Simulation summary

orthorhombic Pd2S (space group Cmcm) was studied in r2SCAN, where its density equals 7.47 g/cm^3, its formation energy with respect to competing phases equals 156 meV/atom, its crystal binding energy relative to isolated atoms equals 3.90 eV per atom and its electronic density of states at the Fermi level N(E_F) equals 0.75 per eV per atom. Within r2SCAN with independent particles and HSE06's gap, at long wavelengths, SrZnO2 (space group Pnma) (gap: HSE06, wavelength: 589, thickness: 500) is found to have a zero-frequency IPA refractive index n(0) of 1.90 and a zero-frequency birefringence at the independent-particle level of 0.040.